Calculated properties

## gas-phase silyl-transfer TS leading from the reactants CrO₂Cl₂ and Si₂Cl₆ to the products CrO₂(SiCl₃)Cl and SiCl₄, singlet reaction channel
ωB97X-D3(BJ) results
bond-forming Si···Cl distance: 2.44 Å
Mayer bond order of the forming Si-Cl bond: 0.50

## interstitial hydrogen in amorphous indium lanthanum oxide (In:La = 5:1), mean across sites
DD-PBE0 + transition-state theory with r2SCAN prefactors results
remark: a learned potential made the glass; not checked against measurements
log10 of the intersite proton jump rate in Hz at 100 °C, lowest-barrier hop between O sites, charge state +1: 4.9
log10 of the intersite proton jump rate in Hz at 250 °C, lowest-barrier hop between O sites, charge state +1: 7.2
log10 of the intersite proton jump rate in Hz at 400 °C, lowest-barrier hop between O sites, charge state +1: 8.5

## SiO₂/Si₀.₇₅Ge₀.₂₅(001) stack with the Si₀.₇₅Ge₀.₂₅ coherently strained to silicon, Si atom (bonded to 3 O at 1.63 to 1.66 Å and 1 Si at 2.56 Å; 1.4 Å from the defect's centre; 3.2 Å into the amorphous SiO2 from the interface) at an O vacancy (charge 0; 2.2 Å into the amorphous SiO2 from the interface) in a stack
DFT-HSE06 results
remark: one small model of the interface; the alloy is an ordered stand-in
ground-state intrinsic atomic orbital charge q_IAO of Si: 1.40 e

## wurtzite GaN (P63mc), Sn on Ga's site next to interstitial F, charge +1, spin 1/2, about C1 symmetry, nucleus: Sn with 4 N at 2.05 to 2.07 Å and 1 F at 2.23 Å, part of the defect, 4.08 Å from the atom with the most spin
DFT-HSE06 results
remark: the isotropic part lacks core polarization
smallest-magnitude ¹¹⁹Sn A-tensor principal component: 11.4 MHz
A(¹¹⁹Sn) principal value (middle in magnitude): 14.3 MHz
principal ¹¹⁹Sn hyperfine coupling constant of largest magnitude: 14.6 MHz

## low-cristobalite SiO₂ (101) facet carrying trimethylsilyloxy groups at 2.4/nm² and OH at 2.4/nm², P atom (in a molecule with no bond to the surface; bonded to 3 O and C) of intact adsorbed BuPO3H2, θ = 0.61 nm⁻²
r2SCAN on r2SCAN+rVV10 geometries results
remark: one of several forms of this termination
P Bader charge (ground state): 3.50 e
Bader charge on core-ionised P, counting the hole's positive charge: 2.79 e
Bader electron gain ΔN of the adsorbate in response to core ionization (overestimates the transferred charge): 0.11

## product complex of the gas-phase ligand exchange Cu(dmap)2 + SiH2I2 → Cu(dmap)I + SiH2IOCH(CH2N(CH3)2)(CH3), doublet; dmap: 1-dimethylamino-2-propoxide
PW6B95-D3(BJ)//ωB97X-D3(BJ) results
remark: not checked against measurements
enthalpy relative to the separated reactants at 298 K: -162.2 kJ mol⁻¹

## a single Ni adatom on W(110) under 3% of biaxial compression
DFT-PBEsol results
remark: not checked against measurements
hopping barrier along the easiest diffusion direction: 0.512 eV

## P on Nb's site in amorphous Ni60Nb40, mean over sites
PBEsol on r2SCAN geometries results
remark: not checked against measurements; a learned potential made the glass; only 2 sites gave a value
site-substitution energy against elemental bulk P and Nb: -0.63 eV

## pristine Ru(0001), ordered monolayer of C6H6O (R-OH → RO* + ½ H2, R = phenyl)
BEEF-vdW on rev-vdW-DF2 geometries results
remark: this kind of calculation missed its lab check; at one density or more, a ring has leant over, and binds through its carbons
surface coverage that minimizes the energy per molecule (out of 3.17, 3.97 and 4.54): 3.97 molecules/nm²

## hydroxylated α-Al₂O₃(0001) with 15.3 bridging OH/nm², reaction O-H* + VOCl3 → O-VOCl2* + HCl (first ligand exchange), lateral cell area of 1.37 nm²
RPBE//r2SCAN+rVV10 results
remark: r2SCAN+rVV10 missed its lab check on barriers; a higher saddle may lie on the way; the saddle covers only a later part of the step
E_act, measured from the start of the reaction coordinate: 0.17 eV
saddle-point energy relative to the separated reactants: 0.62 eV

## the reaction CH2CHCH2* → CH2CCH2* + H* on Si-terminated NiSi2(111) precovered with 5.2 CH3 per nm², 1.15 nm² cell
optB88-vdW//rev-vdW-DF2 results
remark: not checked against measurements
ΔE_rxn (species adsorbed separately): 0.41 eV

## m-HfO₂, Ti_Hf-Hᵢ, spin magnetic moments of 0 and 1 μB in charge states +1 and 0, respectively, metastable in charge state +1
HISS results
remark: such barriers missed their lab check, and real ones can be far lower
classical electron capture barrier at charge +1 from the configuration coordinate diagram: 0.83 eV
electron capture barrier from Marcus theory (initial charge state +1): 0.87 eV

## CH₃CHCH₂* → CH₂CHCH₂* + H* on Al/Rh-terminated RhAl(110) with 5.9 preadsorbed Al(CH₃) per nm², lateral cell area: 1.01 nm²
harmonic transition-state theory on optB88-vdW//rev-vdW-DF2 results
remark: the same calculation in rev-vdW-DF2 missed its lab check on clean surfaces' barriers; the surface itself rearranges; an adsorbed state may be short-lived; the layer rearranges into a higher form than its reference, and a lower one may exist
common logarithm of the rate constant of the back reaction in s⁻¹ per site, at 300 °C and unit coverages: 0.0

## Mo(110), with half a layer of O in threefold hollows (2×1), band of the S-H stretch of SH bonded to three Mo (one mode per cell) at the reacting site after the step H2S → SH* + H* (H2S dissociates at a bond to H), 1.1 nm² cell
r2SCAN+rVV10 results
remark: the product may have lower forms
d_avg of the bonds involved in the stretching mode: 1.359 Å
Cartesian force constant of the bonded pair projected onto the bond axis: 21.7 eV/Å²

## formation of CH₃CH(CH₂)OH* and H* from CH₃CH(CH₃)OH* on the Rh(111) slab with EtCp preadsorbed at a surface density of 1.9 nm⁻², lateral cell area: 1.57 nm²
r2SCAN+rVV10//rev-vdW-DF2 results
remark: the same calculation in rev-vdW-DF2 missed its lab check on clean surfaces' barriers; any barrier to entering the layer is left out; the slab's lower magnetic state isn't used
transition-state level on the energy profile, with the gas-phase reactant as zero: -0.05 eV

## reaction Pt(CH3)3(Cp)* → Pt(CH3)2(Cp)* + CH3* on Si-terminated PtSi(011) (axes b < a < c) precovered with 17.7 Pt per nm², lateral cell area: 1.58 nm²
harmonic transition-state theory on optB88-vdW//rev-vdW-DF2 results
remark: the same calculation in rev-vdW-DF2 missed its lab check on clean surfaces' barriers; the barrier may be far too high, as the path may not begin at the reactant's lowest pose; may be too fast, as any rise to the separated fragments isn't counted
log10 of the reactive sticking probability at 300 °C: 0.0